DFT results

gaseous ZnMe(StBu)⁻ (doublet, anion of: (tert-butanethiolato)(methyl)zinc) was studied in ωB97X-D3(BJ), where its central atom–ligand distance d(Zn–C) equals 2.037 angstrom, its r(Zn-S) equals 2.311 angstrom and its angle C-Zn-S equals 127 degrees.
Within r2SCAN with HSE06 band edges + a polaron self-interaction correction, Pb on Si's site in Si2ON2 (Cmc21) (in the growth that favours it most, with chemical potentials relative to the elements of 0 eV for Pb and -1.69 eV for Si) (remark: not converged with the cell's size; not checked against measurements) is found to have a defect formation energy at the valence band maximum (q = +1) of 5.22 eV.
surface decomposition of Al(CH2CHCH2)* to Al* + CH2CHCH2* on the mixed Al/Co termination of CoAl(110) was studied in rev-vdW-DF2 (remark: this method puts whole depositions too far uphill), where its reaction energy E_rxn, non-interacting separate adsorbates equals 0.16 eV.
an isolated pair of neutral Y and Rh atoms (lowest electronic state found) was studied in scalar-relativistic r2SCAN, where its E(next) − E(lowest) for the electron configurations found at R = 0.7 Å equals 0.20 eV, its E(next) − E(lowest) for the electron configurations found at R = 0.8 Å equals 0.49 eV, its E(next) − E(lowest) for the electron configurations found at R = 0.9 Å equals 0.99 eV, its E(next) − E(lowest) for the electron configurations found at R = 1.1 Å equals 0.95 eV, its E(next) − E(lowest) for the electron configurations found at R = 1.2 Å equals 0.88 eV and its E(next) − E(lowest) for the electron configurations found at R = 1.3 Å equals 0.78 eV.
Within scalar-relativistic PBE0, an isolated pair of neutral H and Cs atoms (lowest electronic state found, relative to the separate atoms) (remark: not checked against measurements) is found to have an interatomic potential at 0.6 Å of 91.25 eV, an interatomic potential at 0.7 Å of 58.30 eV, an interatomic potential at 0.8 Å of 37.85 eV, an interatomic potential at 0.9 Å of 24.99 eV, an interatomic potential at 1 Å of 16.79 eV and an interatomic potential at 1.1 Å of 11.55 eV.
Trimethoxy(propyl)silane adsorbed on amorphous SiO2 with 4.1 OH/nm² (1.45 nm² cell, gas at 10 Pa) was studied in transition-state theory on HSE06-D3(BJ)//r2SCAN+rVV10 (remark: not checked against measurements; one patch of a glass that a learned potential made; the slab has a lower form), where its log10(θ) at adsorption-desorption equilibrium for the intact molecule, 250 °C, reactions ignored equals -2.4.
Within r2SCAN, an O atom (bonded to 3 In; 1.88 Å from the defect) at interstitial H (charge -1; as a hydroxyl; nearest metals In at 2.5 Å, Zn at 2.6 Å, Ga at 2.6 Å, In at 2.6 Å and In at 3.0 Å) in amorphous In-Ga-Zn-O (In:Ga:Zn = 2:1:1) (remark: not checked against measurements; a learned potential made the glass; it may ionize in a larger cell; metals trap two of the electrons, and in HSE06 such forms are almost never as stable as charge +1; includes a lasting rearrangement of the glass; without the cell's charged background, about 0.2 eV higher per unit of positive charge; with the core hole its sign may differ) is found to have an initial-state ΔBE(O 1s) vs. the O mean in the defect-free film of 0.20 eV and an initial-state oxygen 1s core-electron binding energy minus that of the same atom without the defect of -0.17 eV.
the surface reaction OSiO_ads → SiO_ads + O_ads on single-crystal Ru(10-15) was studied in r2SCAN+rVV10//rev-vdW-DF2 (remark: not checked against measurements), where its reaction energy E_rxn, non-interacting separate adsorbates equals -0.28 eV.
anatase-phase TiO2 ((101) film at +3% biaxial strain, space group C2/m) was studied in r2SCAN+rVV10 (remark: not checked against measurements), where its average Ti bond length equals 1.958 angstrom, its length of the shortest bond to any titanium atom equals 1.904 angstrom, its Ti effective coordination number equals 5.9, its maximum titanium offset with respect to its site in the ideal structure equals 0.06 angstrom and its maximum oxygen offset with respect to its site in the ideal structure equals 0.05 angstrom.
Within a collision-limit estimate on PBE0-D3(BJ), the gas-phase reaction WF4 → WF3 + F (remark: not checked against measurements) is found to have an upper-bound log10 k(p→∞) at 200 °C, with k in s⁻¹ of -36.6, an upper-bound log10 k(p→∞) at 300 °C, with k in s⁻¹ of -27.1 and an upper-bound log10 k(p→∞) at 400 °C, with k in s⁻¹ of -20.5.
Within HISS, a Ge DB (Si3≡Ge•) near the relaxed-Si0.75Ge0.25(001)/SiO2 interface (0.5 Å into the Si0.75Ge0.25 from interface 2, total charge +1, reaction: Ge-H + H on an anion → bare Ge + H2) (remark: one path at one site in one model; the same calculation in HSE06 missed its lab check) is found to have an E_initial w.r.t. isolated dangling bond (q = 0) + H2(g) + hole at the Si0.75Ge0.25 VB edge of -0.31 eV, a relative TS energy (reference: neutral dangling bond alone + H2 gas + hole at E_v of Si0.75Ge0.25) of 0.18 eV and a FS energy vs. bare neutral DB, H2(g) and a hole at the Si0.75Ge0.25 VB edge of 0.04 eV.
Within PBEsol, Nd-doped, O-deficient tetragonal HfO2 (P42/nmc) with Nd on 12.5% of cation sites and compensating vacancies on 3.12% of O sites (stress-free, one quasi-random Hf28Nd4O62 cell) (remark: not checked against measurements; the tetragonal cell is distorted, and is tetragonal only on average; the cell is held, and may deform if free) is found to have a direction-averaged optical permittivity of 5.09.
Within PBEsol on r2SCAN geometries, Li on Si's site in MoSi2 (I4/mmm) (remark: not checked against measurements; may not be converged with the cell's size) is found to have a defect formation energy of dissolved Li, chemical potentials fixed by bulk Li and bulk Si of 1.15 eV.
Within HISS, an interstitial O2 molecule in 1:3:6 amorphous In-Ga-Zn oxide (ratio In:Ga:Zn) (at a site beside a void where it rests at charge 0 as a triplet O2 molecule, with O bonded to no metal, and O bonded to Zn at 2.43 Å) (remark: a learned potential made the glass; not checked against measurements, and a related check on crystals missed; one site in one model) is found to have a U_eff of 0.16 eV.
Within rev-vdW-DF2//r2SCAN+rVV10, the reaction O-H* + O-MoO2Cl* → (O)2MoO2* + HCl (later ligand exchange; following O-H* + MoO2Cl2 → O-MoO2Cl* + HCl; the grafted Mo is bonded to one O of the surface) on Si(100)-(2×1) with each dimer carrying OH on one atom and H on the other, OH always on the same side of the row (1.18 nm² cell) (remark: not checked against measurements) is found to have a reaction energy to the separated products of 0.72 eV, a surface reaction energy excluding product desorption of 0.50 eV and a desorption energy of the volatile product of 0.22 eV.
Within HSE06, Ir_i in 4H-SiC (net spin 1 μB at charge 0 and 0 μB at charge -1) is found to have a configuration coordinate displacement ΔQ for the 0/-1 transition of 2.48 amu^½ Å and a largest atomic displacement between the 0 and -1 charge states of 0.18 angstrom.
Within ωB97M(2)//PBE0-D3(BJ), the gas-phase reaction MoOBr4 + NH3 → MoOBr3(NH2) + HBr (remark: not checked against measurements) is found to have a ΔH_298K for the reaction of 26.3 kJ mol⁻¹.
Within CCSD(T)//ωB97X-D3(BJ), dissociative ionization of gas-phase ZrF2Cl by electron impact to give ZrFCl⁺ + F + 2e⁻ (remark: not checked against measurements) is found to have a thermodynamic threshold energy at 0 K of 14.18 eV.
Within r2SCAN, a single Ga interstitial in bond-switching amorphous SiO2 of ordinary density (charge +1, mean over cells) (remark: not checked against measurements; the glass is a bond-switching model) is found to have a barrier to diffuse 10 Å from its lowest-energy site of 0.62 eV.
Within r2SCAN+rVV10, the reaction H2O(g) → O(surface) + H2(g) on (2×1)-reconstructed Si0.5Ge0.5(100) surface with every dimer atom capped by a single H, after adsorbing 19.6 × 10¹⁴ O atoms/cm² (1.23 nm² cell) (remark: this method missed its lab check on metals; a rebuilt layer, which a real surface needn't reach; one random arrangement of the alloy) is found to have an average reaction energy from zero to this coverage of -1.30 eV.
Within RPBE, Ni_i in Al3Ni5 (#65) (with the a axis shorter than b) (remark: the same calculation in r2SCAN missed its lab check on diffusion in compounds) is found to have a migration barrier along the a axis of 0.56 eV, a sum of defect formation energy and migration barrier along a, stoichiometric crystal at 300 °C of 3.92 eV, an a-direction migration barrier E_m (reference: lowest metastable intermediate on the path) of 0.16 eV, an E_m along b of 0.41 eV, an activation energy Q for diffusion ∥ b, defect formation energy plus migration barrier, stoichiometric compound at 300 °C of 3.76 eV and a migration energy along the c axis of 0.41 eV.
the gas-phase dissociation PH2(NEtMe) → PH2 + NEtMe was studied in PBE0-D3(BJ)//ωB97X-D3(BJ) (remark: not checked against measurements), where its 0 K bond dissociation energy equals 2.64 eV.
Within HSE06 (relaxed in HSE06), interstitial H in amorphous In-Ga oxide (In:Ga = 1:2) (180-atom sample no. 7, Fermi level at the conduction band minimum, against ½H2) (remark: a learned potential made the glass; not checked against measurements) is found to have an E_form (q = +1, most stable site) of -0.81 eV, a formation energy at the most stable site in charge state -1 (hydride only at charge -1) of 0.52 eV and a most-stable-site formation energy (charge -1, OH plus two adjacent trapped electrons) of 0.14 eV.
Within rev-vdW-DF2, C substituting for one Ti atom 4.5 Å beneath the Si-terminated (021) surface of C49-TiSi2 (axes a < c < b, C relaxes off the site) (remark: the real surface would probably be partly covered by its own adatoms) is found to have a height h of C above the top atoms of the bare surface of -2.83 angstrom, a distance of C from the ideal lattice position of 1.88 angstrom, a C–Si nearest-neighbour distance of 1.84 angstrom, a C–Ti nearest-neighbour distance of 2.09 angstrom, a QTAIM charge of C of -2.29 e and a maximum displacement of the host atoms of 0.36 angstrom.
Within RPBE//rev-vdW-DF2, the surface reaction SiHCl3_ads → SiCl3_ads + H_ads on single-crystal Mo(110) (remark: it probably has a faster way to split; the saddle is mainly another motion than the bond's breaking; the reactant is unbound in this method, so this means little; the top lies below the separated reactants or products) is found to have an E_a from the adsorbed reactant of -0.18 eV.
The reaction [C2H3O2]* + Ru(tmm)(CO)3 → [C2H3O2]Ru(tmm)(CO)2* + CO (Ru(tmm)(CO)3 = tricarbonyl(trimethylenemethane)ruthenium) at a full inhibitor layer of acetic acid (bound by AcOH + OH* → C2H3O2* + H2O; 4.5 per nm²), less one molecule per cell, on hydroxylated monoclinic ZrO2(-111) facet bearing 4.5 bridging OH groups per square nanometer (1.33 nm² cell) was studied in HSE06-D3(BJ)//r2SCAN+rVV10 (remark: not checked against measurements), where its final-state energy with products adsorbed, relative to reactants at infinite separation equals 0.31 eV and its net reaction energy with reactants and products at infinite separation equals 0.89 eV.
Within ωB97M-V//ωB97X-D3(BJ), the gas-phase dissociative ionization e⁻ + CF3NO → CF2NO⁺ (much stretched) + F + 2 e⁻ (parent molecule: trifluoronitrosomethane) (remark: a ground state's spin is unsure; DFT may falsely share the charge between the ion's pieces) is found to have a thermodynamic threshold energy at 0 K of 13.83 eV.
Within r2SCAN on HSE06 geometries, Se_O in ZnGaInO4 (#10) (Ga and Zn ordered in rows, charge +3, spin 1/2, on the O site with 1 Ga and 3 In at a mean 2.15 Å, about C1 symmetry, nucleus: Zn with 4 O at 1.94 to 2.15 Å, 2.92 Å from the atom with the most spin) (remark: this charge is never the stable one) is found to have a zinc-67 nuclear quadrupole coupling constant (NQCC) of 33.3 MHz and a net unpaired spin inside the atomic Voronoi polyhedron of 0.001 electrons.
Within r2SCAN+rVV10, Ge-doped polar orthorhombic Hf0.5Zr0.5O2 (Pca2₁) with Ge on 6.25% of cation sites ((111) film at 0% biaxial strain, one quasi-random Hf15Zr15Ge2O64 cell, single domain, axis 1 the long one and 3 along the polarization as counted from fluorite) (remark: not checked against measurements) is found to have a stiffness tensor element c44 of 86 GPa, a stiffness tensor element c55 of 70 GPa and a stiffness tensor element c66 of 112 GPa.
the gas-phase reaction SiCl3(NiPr2) → SiHCl3 + iPrN=CMe2 was studied in r2SCAN-D4//PBE0-D3(BJ) (remark: not checked against measurements), where its ΔH_298K for the reaction equals 133.0 kJ mol⁻¹.
Ce-doped polar orthorhombic ZrO2 (Pca2₁) with Ce on 9.38% of cation sites (stress-free, one quasi-random Zr29Ce3O64 cell) was studied in r2SCAN, where its tr(ε^S)/3 (static, relative) equals 28.1, its ε_a at fixed strain (static, long axis) equals 23.3, its static dielectric constant along b at fixed strain equals 29.6 and its polar-axis (c) static dielectric constant, strain-clamped equals 31.4.
Within PBE0-D3(BJ)//ωB97X-D3(BJ), the gas-phase dissociative electron attachment e⁻ + AsH2(SiH3) → AsH2⁻ + SiH3 (remark: not checked against measurements) is found to have a thermodynamic threshold energy at 0 K of 1.56 eV.